Simulation summary

TiWO<sub>5</sub> (space group Pmm2, no. 25), [010] axis strained uniaxially by -1.6% by PBE -> strain energy per atom 2.385 meV/atom, uniaxial normal stress (compression negative) -3.293 GPa